Simulation summary

amorphous Si74B19Al7 oxynitride with 5% N by DFT-r2SCAN (remark: a learned potential made the glass) -> low-frequency dielectric constant 3.99
a-Si0.457N0.543:H (30 at.% H, 2.261 g/cc) by r2SCAN with HSE06's shift (remark: a learned potential made the glass; this method failed a lab check: refractive index) -> refractive index (633 nm) 1.895